{"compound": "In₇GaP₈ (indium gallium phosphide)", "space_group": "F4̄3m", "method": "r2SCAN+rVV10 and r2SCAN", "remark": "signs depend on the cell's orientation", "e14 [C m⁻²]": -0.02}
{"compound": "MgCd4Te5", "space_group": "I-4m2", "method": "r2SCAN+rVV10 and r2SCAN", "remark": "signs depend on the cell's orientation", "e15 [C m⁻²]": -0.10, "e31 [C m⁻²]": -0.11}
{"compound": "BaAsO3", "space_group": "P1", "method": "DFT (r2SCAN)", "remark": "signs depend on the cell's orientation", "e11 [C m⁻²]": 0.76, "e12 [C m⁻²]": 0.70, "e13 [C m⁻²]": 0.27, "e14 [C m⁻²]": 0.12, "e15 [C m⁻²]": -0.04, "e16 [C m⁻²]": 0.03}
{"compound": "Sr6Ta2O11", "space_group": "P1", "method": "DFT (r2SCAN)", "remark": "signs depend on the cell's orientation", "e31 [C m⁻²]": -0.03, "e32 [C m⁻²]": 0.04, "e33 [C m⁻²]": -0.03, "e34 [C m⁻²]": 0.01, "e35 [C m⁻²]": 0.04, "e36 [C m⁻²]": -0.03}
{"compound": "Ge₇Si₂₅", "space_group": "P1", "method": "DFT (r2SCAN)", "remark": "signs depend on the cell's orientation", "e11 [C m⁻²]": 0.00, "e12 [C m⁻²]": 0.00, "e13 [C m⁻²]": 0.00, "e14 [C m⁻²]": 0.00, "e15 [C m⁻²]": 0.00, "e16 [C m⁻²]": 0.00}
{"compound": "Ag2InBSe4", "space_group": "I-4", "method": "DFT (r2SCAN)", "remark": "signs depend on the cell's orientation", "e14 [C m⁻²]": -0.47, "e15 [C m⁻²]": -0.03, "e31 [C m⁻²]": -0.10, "e36 [C m⁻²]": 0.01}
{"compound": "BaSrAuSb", "space_group": "F-43m", "method": "r2SCAN+rVV10 and r2SCAN", "remark": "signs depend on the cell's orientation", "e14 [C m⁻²]": 0.09}
{"compound": "Hf₂N₂O", "space_group": "P1", "method": "DFT (r2SCAN)", "remark": "signs depend on the cell's orientation", "e31 [C m⁻²]": -0.13, "e32 [C m⁻²]": 0.03, "e33 [C m⁻²]": 0.12, "e34 [C m⁻²]": -0.20, "e35 [C m⁻²]": -0.06, "e36 [C m⁻²]": 0.01}
{"compound": "FeSi-type OsSi", "space_group": "P213", "method": "DFT (r2SCAN)", "remark": "signs depend on the cell's orientation", "e14 [C m⁻²]": -1.31}
{"compound": "MgHgTe₂ (magnesium mercury telluride)", "space_group": "I4̄2d", "method": "r2SCAN+rVV10 and r2SCAN", "remark": "signs depend on the cell's orientation", "e14 [C m⁻²]": 0.11, "e36 [C m⁻²]": 0.08}
{"compound": "Ge₂La₆RuS₁₄", "space_group": "P3", "method": "DFT (r2SCAN)", "remark": "signs depend on the cell's orientation", "e11 [C m⁻²]": 0.00, "e14 [C m⁻²]": 0.04, "e15 [C m⁻²]": 0.20, "e22 [C m⁻²]": -0.03, "e31 [C m⁻²]": 0.53, "e33 [C m⁻²]": -0.37}
{"compound": "MnS₂Sc₂Se₂", "space_group": "Cm", "method": "r2SCAN and PBEsol+U", "remark": "signs depend on the cell's orientation", "e31 [C m⁻²]": 0.06, "e32 [C m⁻²]": 0.12, "e33 [C m⁻²]": -0.04, "e35 [C m⁻²]": -0.10}